We ran PBEsol on BaBe₁₃ in Fm-3c, no. 226 and found that its modulus of rigidity is 98 GPa and its Young's modulus (Y) is 218 GPa. When Y₆Ir₅ in Immm, no. 71 is calculated with r2SCAN+rVV10, the modulus of rigidity is 49 GPa and the Young's modulus (Y) is 128 GPa. When Hf₃Rh in Cmcm, no. 63 is calculated with r²SCAN, the modulus of rigidity is 31 GPa and the Young's modulus (Y) is 86 GPa. When SrMg₂O₃ in P-3m1, no. 164 is calculated with r²SCAN, the modulus of rigidity is 79.9 GPa and the Young's modulus (Y) is 199 GPa. We ran r²SCAN on La₃BiSe₆ in Cmc2₁, no. 36 and found that its modulus of rigidity is 20 GPa and its Young's modulus (Y) is 52 GPa. When Sm₆NpO₁₂ in R-3, no. 148 is calculated with r²SCAN, the modulus of rigidity is 61 GPa and the Young's modulus (Y) is 160 GPa. We ran r2SCAN+U on Mg₂NiO₃ in C2/m, no. 12 and found that its modulus of rigidity is 126 GPa and its Young's modulus (Y) is 307 GPa. We ran r²SCAN on YNiSi2 in Cmcm and found that its modulus of rigidity is 73 GPa and its Young's modulus (Y) is 184 GPa.